Simulation summary

Calculations on KCeP$_{4}$O$_{12}$ (#14) with r2SCAN+U yield a magnetic moment of 0.1 μB/atom. With r2SCAN, we obtain for Ca$_{17}$Mg$_{11}$Al (#8) a magnetisation of 0.003 T and a spin polarisation at Fermi level of 0.0 %. Calculations on C9H14AgN3O5 (P-1) with HSE06 yield a computed least direct gap of 2.34 eV and a computed band gap with spin-orbit coupling of 2.33 eV. Calculations on LaYRh4Ge4 (P4/mmm) with r2SCAN yield a field gradient Vzz (Rh) of -2.54 ×10²¹ V/m² and a field gradient's asymmetry (Rh) of 0.03. With r2SCAN+rVV10, we obtain for Ag$_{2}$MgInSe$_{4}$ (#82) a states at the Fermi level of 0.78 per eV per atom. With r2SCAN, we obtain for BaIrPdGa$_{2}$ (#129) an interband ε2 (0.5 eV) of 56, an interband ε2 (0.75 eV) of 38, an interband ε2 (1 eV) of 30, an interband ε2 (1.25 eV) of 26, an interband ε2 (1.5 eV) of 25 and an interband ε2 (2 eV) of 17. With r2SCAN+rVV10, we obtain for CsBeVSe$_{3}$ (#63) a distance to the next valence band of its spin of 0.13 eV. Calculations on Ca$_{2}$Rh$_{2}$Al (#15) with r2SCAN yield a shear modulus of 32.9 GPa, a Young's modulus of 86.6 GPa, a Poisson ratio of 0.32, a density of 5.01 g/cm³, a hydrostatic bulk modulus of 77.0 GPa and a universal anisotropy index of 0.31.